Experimentally, SrSO4 (celestine) has a refractive index of 1.624 (at 589 nm, orthorhombic). Experimentally, SrSO4 (orthorhombic) has a refractive index of 1.622 (single value listed). r2SCAN shifted to the HSE06 gap predicts that SrSO4 (P6422) has a refractive index at 589 nm (across c) of 1.52 and a refractive index at 589 nm (along c) of 1.56.
r2SCAN shifted to the HSE06 gap predicts that RbK2CuF8 (P2/m) has a refractive index at 589 nm (nearly perpendicular to the ab plane) of 1.67, a refractive index at 589 nm (at 7° from b) of 1.68 and a refractive index at 589 nm (at 3° from a) of 1.77.